DFT results

compound  symmetry  case  method  strain energy per atom [meV/atom]  average in-plane stress (tensile positive) [GPa]
Zn2SeTe  P3m1, No. 156  ε_biax = -1% in the (10-10) plane  Stillinger-Weber (force field)  2.106  -1.341
tetragonal perovskite lead(II) titanate  -  (100) biaxial strain, ε∥ = +3.6%, ε⊥ = 0  PET-MAD-S 1.6 (machine-learned potential)  17.00  5.221